Formula	Space group	Case	Method	Remark	Result
SiH3SiH2 adsorbed on Ru/Si-terminated CsCl-type RuSi(110) precovered with 2.1 tmm per nm²	-	0.97 nm² cell, tmm: trimethylenemethane	rev-vdW-DF2	a bond is so stretched that an adsorbate may be little more than its pieces	net Bader charge on the adsorbate 0.31 e; work function change on adsorption 0.10 eV; highest harmonic wavenumber of the adsorbate 2110 cm-1
SiH₂I₂(ads) on Si-terminated t-WSi₂(112) (W precoverage = 18.5 nm⁻²)	-	supercell area of 1.24 nm²	RPBE//rev-vdW-DF2	the same calculation in rev-vdW-DF2 missed its lab check on clean surfaces; an adsorbed state may be short-lived; it may split as it lands; the layer is metastable	adsorption energy (negative if bound) -1.18 eV
amorphous phase of In-Ga-Zn-O with 3:2:1 cation stoichiometry	-	O atom (bonded to 1 In, 1 Ga and 1 Zn; 2.43 Å from the defect) at an O vacancy holding one H (charge -1; as H on metal; the missing O was bonded to 2 In, 1 Ga and 1 Zn; nearest metals Zn at 1.8 Å, Ga at 2.0 Å, In at 2.2 Å, In at 2.6 Å and In at 3.3 Å)	DFT (r2SCAN)	such values missed their lab check; a learned potential made the glass; it may ionize in a larger cell; metals trap two of the electrons, and in HSE06 such forms are almost never as stable as charge +1; includes a lasting rearrangement of the glass	quadrupole coupling C_Q of ¹⁷O 3.65 MHz; field-gradient asymmetry η 0.09
α-Ga₂O₃	R3̄c	lanthanum incorporated on the gallium sublattice, 1×10²⁰ cm⁻³ neutral defects, La displaced from the lattice site after relaxation	r2SCAN + T-matrix and Boltzmann transport	this method missed its lab check; the change in the bonds probably reaches beyond the atoms calculated	lattice thermal conductivity at 300 K (perpendicular to c) 13.4 W/(m K); lattice thermal conductivity at 300 K (along c) 13.6 W/(m K)
TiO₂:Sb,N (rutile, 1 Sb_Ti + 1 N_O in 16 f.u.)	-	lowest-energy configuration found, zero stress, Fmm2, ideal rutile axes a ≤ b	PBEsol on r2SCAN+rVV10 geometries	not checked against measurements	mean Born effective charge of O along a -3.05 e; mean Born effective charge of O along b -3.05 e; mean Born effective charge of O along c -3.68 e; mean Born effective charge of N along a -2.72 e; mean Born effective charge of N along b -2.72 e; mean Born effective charge of N along c -4.55 e
the gas-phase protolysis Ru(C2H5)Cp(CO)2 + PH3 → Ru(PH2)Cp(CO)2 + C2H6	-	-	ωB97M-V//ωB97X-D3(BJ)	this method missed its lab check on transition metals' reaction enthalpies	reaction enthalpy at 298 K -91.7 kJ/mol; Gibbs energy of reaction at 100 °C and 1 bar -94.2 kJ/mol; Gibbs energy of reaction at 200 °C and 1 bar -94.9 kJ/mol; Gibbs energy of reaction at 300 °C and 1 bar -95.5 kJ/mol; Gibbs energy of reaction at 400 °C and 1 bar -96.0 kJ/mol
tetragonal Al₃Nb	I4/mmm	calcium incorporated on the aluminum sublattice, lowest of the nonequivalent sites, elemental-reference or zero-vacancy-energy bounds for the rich limits, equilibrium with other compounds disregarded	PBEsol on r2SCAN geometries	not checked against measurements	solution energy (Nb-rich, Ca from bulk Ca) 1.77 eV; solution energy (Al-rich, Ca from bulk Ca) 2.34 eV
hydroxylated MgO(111) with 13.1 of its 13.1 bridging OH groups per nm² replaced by F	-	reaction OH(surface) + HF(g) → F(surface) + H2O(g), 0.92 nm² supercell	(RPA+rSE)@PBEsol//r2SCAN+rVV10	not checked against measurements	mean reaction energy (from zero up to this coverage) -0.69 eV
monoclinic HfO₂	-	magnesium incorporated on the hafnium sublattice, q = +1, S = 1/2, no electron-phonon scattering, defect density 1e20 cm⁻³, orientational average	PBEsol (partly with r2SCAN force constants) + T-matrix and Boltzmann transport	the same calculation in r2SCAN missed its lab check on dopants that give free carriers; the defect's scattering is probably a little low; leaves out scattering by the defect's spin or reorientation; the host's anharmonic force constants fit less well than usual; rough, as a distortion around the defect is nearly unstable	lattice thermal conductivity at 300 K (with only the defect's force-constant change) 7.85 W/(m K)
process CH₃C(O)OOH + SiH₂(OH)(GeH₃) → CH₃COOH + SiH(OH)₂(GeH₃) in the aqueous phase	-	1 M undissociated species in pure water, implicit solvent only	r2SCAN-D4/SMD//B3LYP-D4	checked against only a few measurements	Gibbs energy of reaction at 25 °C -428.1 kJ/mol
O vacancy in an W(110)/amorphous Al₂O₃/W(110) stack with 6.2 more O per nm²	-	5.7 angstrom from the electrode's outer atomic plane at interface no. 2, inside non-crystalline Al₂O₃, bonding partners 3 Al, 8.8×10¹³ per square centimetre	DFT (r2SCAN)	one site in one model	charge state at the electrode's Fermi level 0.00 e; number of Bader electrons that the electrode gains from the defect 0.01; shortest distance across the vacancy, Al-Al 2.88 Å
amorphous In-Ga mixed oxide with a molar In-to-Ga ratio of 2:1	-	In atom (neighbours O at 2.13, 2.16, 2.19, 2.22, 2.25 and 2.37 Å; nearest metal In at 3.26 Å; 2.53 Å from the defect) at interstitial H (charge +1; as a hydroxyl; nearest metals In at 2.5 Å, In at 2.7 Å, In at 2.7 Å, In at 2.8 Å and In at 2.9 Å)	DFT (r2SCAN)	such values missed their lab check, which had only other elements; a learned potential made the glass	quadrupole coupling C_Q of ¹¹⁵In 180 MHz; field-gradient asymmetry η 0.48
zinc blende Si₀.₅Ge₀.₅	F4̄3m	manganese incorporated on the silicon sublattice, an ordered alloy, charge +1, spin 1, about Td symmetry, nucleus: Si with 4 Ge at 2.39 to 2.41 Å, 3.94 Å from the atom with the most spin, mean of 12 alike	r2SCAN on HSE06 geometries	may be spin-contaminated; the isotropic part lacks core polarization	isotropic ²⁹Si hyperfine coupling a -6.04 MHz; axial ²⁹Si hyperfine coupling b (A∥ = a + 2b) 0.63 MHz
gaseous SiMeEt	-	name: ethyl(methyl)silicon	G0W0@ωB97X-D3(BJ)//ωB97X-D3(BJ)	-	binding energy of occupied level 1 (counted from the highest, with levels of like energy grouped) 8.2 eV; binding energy of occupied level 2 (counted from the highest, with levels of like energy grouped) 10.6 eV; binding energy of occupied level 3 (counted from the highest, with levels of like energy grouped) 12.8 eV; binding energy of occupied level 4 (counted from the highest, with levels of like energy grouped) 14.2 eV; binding energy of occupied level 5 (counted from the highest, with levels of like energy grouped) 15.4 eV; binding energy of occupied level 6 (counted from the highest, with levels of like energy grouped) 15.6 eV
elementary step SiHCl₃* → SiCl₃* + H* on the Si termination of Mo₃Si(110) at 8.9 nm⁻² C precoverage	-	supercell area of 1.35 nm²	harmonic transition-state theory on rev-vdW-DF2	this method missed its lab check on clean surfaces' barriers; the surface itself rearranges; an adsorbed state may be short-lived; may include a further rebuilding of the surface	log10 of the backward rate constant in s⁻¹ (300 °C, per site at unit coverages) -1.7
Ge(110) with a full layer of F, one on each top Ge atom	-	etch step (*Ge)GeF3 + Cl2(g) → *GeCl + GeClF3(g) (Cl2 breaking the last Ge-Ge back bond; once the site has reacted with 2 F2), 1.36 nm² supercell	ωB97M-V//r2SCAN+rVV10	not checked against measurements	reaction energy (from the separated reactants to the separated products) -2.67 eV
wurtzite AlN in which Hf replaces 2.08% of the cations and C replaces 2.08% of the anions	-	stress-free, one Al₄₇HfCN₄₇ SQS, homogeneous ferroelectric reversal along the path through the layered-hexagonal nonpolar reference	DFT-PBEsol	the same calculation in r2SCAN+rVV10 missed its lab check; real films switch at far lower fields	intrinsic coercive field from the path's steepest slope (forward) 26.3 MV/cm; intrinsic coercive field from the path's steepest slope (backward) 25.5 MV/cm
orthorhombic TiSi₂	Cmcm	diffusion of interstitial argon, Ar kick-out mechanism on the Si sublattice, rate-limiting saddle for [001] diffusion, 2 Ti and 8 Si around Ar, host Si relaxed off-site	DFT (r2SCAN)	-	Bader charge of Ar -0.27 e; Bader volume of Ar 15.1 Å³
Ga DB backed by three As atoms near the In₀.₅Ga₀.₅As(110)/Al₂O₃ interface	-	1.2 Å into the In0.5Ga0.5As from interface 1, the upper (110) face of In0.5Ga0.5As against Al2O3, total charge 0, reaction: Ga• + H2O → Ga-OH + H	RPBE	one path at one site in one model; the released atom ends up bonded, not free; a carrier stays in the bands, so the reacting atoms have another charge; not checked against measurements	forward barrier 0.29 eV; reverse barrier 0.91 eV; reaction energy (final less initial state) -0.62 eV
elementary step SiHCl₃* → SiHCl₂* + Cl* on the Si termination of TaSi₂(101̄2) at 17.7 nm⁻² Ta precoverage	-	supercell area of 1.53 nm²	r2SCAN+rVV10//rev-vdW-DF2	the same calculation in rev-vdW-DF2 missed its lab check on clean surfaces' barriers; the layer has a lower arrangement that the search missed; the saddle is mainly another motion than the bond's breaking; further bonds break past the saddle	energy of the transition state relative to the gas-phase reactant -1.03 eV
bare Al(111)	-	Al atom (in C4H10AlO; bonded to O and C, and to 2 Al of the surface) of the adsorbed product of the step AlMe2(OiPr) → AlMe(OiPr)* + Me*, coverage 0.91 per nm²	PBEsol ΔSCF on r2SCAN+rVV10 geometries	its lab check passed, but had no case like this; the product may have lower forms	core-level Al 2p3/2 binding energy (from the Fermi level, calibrated to one measured line) 73.01 eV; core-level Al 2p3/2 binding-energy shift (relative to the substrate's own line) 0.37 eV
TiN(111)/o-Hf₀.₅Zr₀.₅O₂/TiN(111) capacitor	-	interstitial H (1.8 Å into the orthorhombic Hf0.5Zr0.5O2 from the electrode's outer plane that the polarization points towards; nearest its centre are H at 0.0 Å, Ti at 1.8 Å and Zr at 2.0 Å) in a stack	PBEsol on r2SCAN geometries	atoms' shifts narrowly missed their lab check; one small model of the interface; the stack's own moments are left out	initial-state Ti 2p binding-energy shift caused by the defect (one atom 3.4 Å from the defect's centre) -0.01 eV; initial-state N 1s binding-energy shift caused by the defect (one atom 3.5 Å from the defect's centre) 0.05 eV; initial-state N 1s binding-energy shift caused by the defect (one atom 3.6 Å from the defect's centre) 0.00 eV; initial-state Zr 3d binding-energy shift caused by the defect (one atom 3.6 Å from the defect's centre) 0.04 eV
shorted FeCAP made of (111)-oriented Pca21 Hf₀.₅Zr₀.₅O₂ and Ru(0001) electrodes	-	6 cation planes thick, ordered alloy, hcp Ru strained to fit the film, abrupt single-domain model, polarization counted from cubic fluorite, with Sc in place of all the outermost cations and 1/2 O removed for each outermost cation at its top interface, polarized away from the top interface	PBEsol on r2SCAN+rVV10 geometries	the same calculation in HSE06 missed its lab check	electron barrier (interface that the polarization points away from) 1.90 eV; electron barrier (interface that the polarization points toward) 1.71 eV; hole barrier (interface that the polarization points away from) 2.09 eV; hole barrier (interface that the polarization points toward) 2.28 eV
amorphous In-Ga mixed oxide with a molar In-to-Ga ratio of 3:1	-	O atom (neighbours Ga at 1.89 Å (which has 4 O), Ga at 1.91 Å (3 O), In at 2.38 Å (6 O), In at 2.44 Å (7 O); 3.16 Å from the defect) at an O vacancy with one H 2.6 Å away (charge 0; as H on metal; the missing O was bonded to 2 In and 1 Ga; the metals nearest to the vacant site are Ga at 1.9 Å, In at 2.3 Å, In at 2.3 Å, Ga at 3.0 Å and In at 3.4 Å)	LAK on r2SCAN geometries	a learned potential made the glass; this form is never the stable one in HSE06	net s spin on the atom (in its PAW sphere) 0.005 electrons; net p spin on the atom (in its PAW sphere) 0.055 electrons